Calculated properties

Formula	Space group	Functional	Cu 3d orbital occupancy per atom	Occupied Cu 3d band center relative to the Fermi level [eV]
Cu4Sr3	Cmcm, #63	r²SCAN	9.9	-2.89